Simulation summary

r²SCAN+U run on Ca8Cr3RhV4O24 [P-1, No. 2] finished: volume = 10.7 Å³ per atom
r2SCAN run on ScNiAl2 [Cmcm, No. 63] finished: resistivity at 300 K = 17.1 μΩ cm
r2SCAN run on Y2Ir3Ge5 [P4mm, No. 99] finished: volume = 18.2 Å³ per atom
Boltzmann equation in PET-MAD, on a structure that the potential relaxed and DFT didn't run on IrSiP [Pmn21, No. 31], temperature: 300 finished: share of the lattice thermal conductivity that is tunnelling between modes at 300 K by the Boltzmann equation in a learned potential = 0.16 %, share of the heat-carrying phonons' scattering that is by four-phonon collisions at 300 K by the Boltzmann equation in a learned potential = 2.7 %, free path beyond which half of the heat is carried at 300 K by the Boltzmann equation in a learned potential = 133.9 nm, lattice thermal conductivity along a at 300 K by the Boltzmann equation in a learned potential = 32.55 W/(m K), lattice thermal conductivity along b at 300 K by the Boltzmann equation in a learned potential = 33.69 W/(m K), lattice thermal conductivity along c at 300 K by the Boltzmann equation in a learned potential = 39.11 W/(m K)
r2SCAN run on RaSrGe [Pnma, No. 62], temperature: 300 finished: lattice thermal conductivity in its best direction at 300 K by the Boltzmann equation in r2SCAN = 0.96 W/(m K), mean lattice thermal conductivity with one isotope of each element at 300 K by the Boltzmann equation in r2SCAN = 0.88 W/(m K), share of the heat-carrying phonons' scattering that is by four-phonon collisions at 300 K by the Boltzmann equation in r2SCAN = 13.4 %, free path beyond which half of the heat is carried at 300 K by the Boltzmann equation in r2SCAN = 15.7 nm, lattice thermal conductivity along a at 300 K by the Boltzmann equation in r2SCAN = 0.73 W/(m K), lattice thermal conductivity along b at 300 K by the Boltzmann equation in r2SCAN = 0.96 W/(m K)
r2SCAN run on LiIr2SnGe2 [P63/mmc] finished: volume = 15.8 Å³ per atom
r²SCANh run on CdSn3GeTe2Se3 [P3m1] (remark: without LO-TO splitting) finished: highest zone-center phonon frequency = 198 cm⁻¹
r²SCANh run on Ta2V4O9 [C2/c] finished: volume = 11.0 Å³ per atom
r²SCANh run on GaTa3N6 [Cmc21] finished: electronic permittivity = 9.79, lowest optical vibration at Γ = 63 cm⁻¹, highest vibration at Γ, with the longitudinal shift = 847 cm⁻¹
Boltzmann equation in PET-OMat, on a structure that the potential relaxed and DFT didn't run on NiGeO3 [P21/c, No. 14], temperature: 300 finished: share of the lattice thermal conductivity that is tunnelling between modes at 300 K by the Boltzmann equation in a learned potential = 8.15 %, share of the heat-carrying phonons' scattering that is by four-phonon collisions at 300 K by the Boltzmann equation in a learned potential = 4.4 %, free path beyond which half of the heat is carried at 300 K by the Boltzmann equation in a learned potential = 51.4 nm, lattice thermal conductivity along a at 300 K by the Boltzmann equation in a learned potential = 5.94 W/(m K), lattice thermal conductivity along b at 300 K by the Boltzmann equation in a learned potential = 5.22 W/(m K), lattice thermal conductivity along c at 300 K by the Boltzmann equation in a learned potential = 7.91 W/(m K)
r²SCAN+U run on WO3 (tungsten trioxide) [I-42d, No. 122], (101)-oriented surface finished: surface energy = 0.67 J/m²
r2SCAN run on PdGe2O6 [P42/mnm], temperature: 300, grain: 20 finished: lattice thermal conductivity along c at 300 K by the Boltzmann equation in r2SCAN = 51.73 W/(m K)
r²SCAN+rVV10 run on BaTe4 [Cmmm, No. 65], treated as non-magnetic finished: volume = 36.5 Å³ per atom
r2SCAN run on La2Sn2O5S2 [I4/mmm, No. 139] finished: net magnetic moment = 0.00 μB per atom
r2SCAN run on Hf3ZrC4 [Cmmm, No. 65] finished: volume = 12.6 Å³ per atom
Boltzmann equation in PET-MAD, on a structure that the potential relaxed and DFT didn't run on langasite-type La3Ga5HfO14, temperature: 300 finished: share of the lattice thermal conductivity that is tunnelling between modes at 300 K by the Boltzmann equation in a learned potential = 34.94 %, share of the heat-carrying phonons' scattering that is by four-phonon collisions at 300 K by the Boltzmann equation in a learned potential = 12.2 %, free path beyond which half of the heat is carried at 300 K by the Boltzmann equation in a learned potential = 7.3 nm, lattice thermal conductivity along a at 300 K by the Boltzmann equation in a learned potential = 1.24 W/(m K), lattice thermal conductivity along b at 300 K by the Boltzmann equation in a learned potential = 1.24 W/(m K), lattice thermal conductivity along c at 300 K by the Boltzmann equation in a learned potential = 1.65 W/(m K)
r2SCAN run on Mo4Zn5Ga5 [Cmmm, No. 65] finished: density = 7.96 g/cm³, energy above competing phases = 64 meV/atom, cohesive energy = 3.23 eV/atom, states at Fermi level = 0.51 per eV per atom
HSE06 run on KAl3GeSb2 [Pnnm, No. 58] finished: computed least direct gap = 1.28 eV, computed band gap with spin-orbit coupling = 1.24 eV, density = 3.87 g/cm³, energy above competing phases = 17 meV/atom
AMSET without the carriers' screening of phonons (r²SCAN's bands fitted to HSE06's, with spin-orbit coupling) run on CsAg3S2 [P-3m1, No. 164], temperature: 900, bands: hse06, carriers: holes, doping: 19 finished: Seebeck coefficient with 10¹⁹ holes per cm³ at 900 K by AMSET = 476 μV/K, peak power factor with holes at 900 K by AMSET = 4.6 μW/(cm K²), peak power factor with holes at 900 K by AMSET along the best axis = 6.4 μW/(cm K²), ratio of the best axis's peak power factor with holes at 900 K by AMSET to the worst axis's at that doping = 6.3, peak figure of merit with holes at 900 K for an assumed lattice = 0.34
r2SCAN run on Ag5Zn3Al3 [P3m1, No. 156] finished: formation energy = -0.01 eV per atom
PBEsol with the coupling to phonons run on TiNbC2 [R-3m, No. 166] finished: Sommerfeld coefficient γ = 4.39 mJ/(mol K²)
PBEsol run on V5NiSi2 [P-4m2] finished: bulk modulus = 211 GPa
r²SCAN+rVV10 run on FeSbSe [P21/c, No. 14] finished: net magnetic moment = 0.00 μB per atom
r2SCAN run on GeSb3Se6 [R3, No. 146] finished: ratio of the second-greatest to the greatest of the three principal plasma energies = 1, share of sunlight that a flat surface absorbs = 52 %, transmittance of daylight through a film 10 nm thick = 20 %, plasmonic quality −ε1/ε2 at 633 nm = 0.00, reflectance at 633 nm = 48 %, contrast of the reflectance between polarisations at 633 nm = 2 points
HSE06 run on RbTaN2 [Pna21], temperature: 300 finished: lattice thermal conductivity in its best direction at 300 K by the Boltzmann equation in HSE06 = 1.71 W/(m K), mean lattice thermal conductivity with one isotope of each element at 300 K by the Boltzmann equation in HSE06 = 1.47 W/(m K), share of the heat-carrying phonons' scattering that is by four-phonon collisions at 300 K by the Boltzmann equation in HSE06 = 28.7 %, free path beyond which half of the heat is carried at 300 K by the Boltzmann equation in HSE06 = 2.9 nm, lattice thermal conductivity along a at 300 K by the Boltzmann equation in HSE06 = 1.27 W/(m K), lattice thermal conductivity along b at 300 K by the Boltzmann equation in HSE06 = 1.71 W/(m K)
r2SCAN run on Ta2N [P-31m], (11-21) surface finished: surface energy = 2.44 J/m²
r²SCAN+rVV10 run on GaAl3Sb4 [P-43m] finished: formation energy = -0.22 eV per atom
r²SCAN+rVV10 run on Rb2Te2 [Pbam, No. 55] finished: volume = 38.9 Å³ per atom
r2SCAN run on Ga4OSe4 [P2/m, No. 10] finished: shear modulus = 12 GPa, Young's modulus = 30 GPa
phonons at Γ and the response to a field (r²SCAN) run on YGeSbTe4 [P21/m, No. 11] finished: static permittivity, as AMSET was given it = 27.2, polar phonon's effective energy = 15 meV
r²SCAN with independent particles and HSE06's gap run on Ge2SiH2SeCl2 [P21/c, No. 14] finished: spread of the onset of absorption between polarisations = 2.76 eV, electronic permittivity by independent particles = 4.81, limiting solar efficiency of a film 500 nm thick = 25.4 %, absorption coefficient at 589 nm = 7.34 per μm
linear response in r²SCAN run on MoGe [P213], spin-orbit: if heavy finished: electron-phonon coupling λ = 1.05